Simulation summary

Mg3TiRh4 (space group P4/mmm) / GGA-PBEsol / lowest ω_opt(Γ) (< 0 if imaginary) 123.3 cm⁻¹
tetragonal Sc₂HfTiRu₂Co₂ (space group P4mm) / r2SCAN meta-GGA / average volume per atom 16 A^3/atom
V11Ir (space group Immm) / r2SCAN meta-GGA / elastic Debye temperature θ_D 392.7 K
tetragonal NpAsS (space group P4/nmm), +0.5% biaxial strain in the (001) plane / DFT-LDA / net spin moment 1.2 Bohr magnetons per atom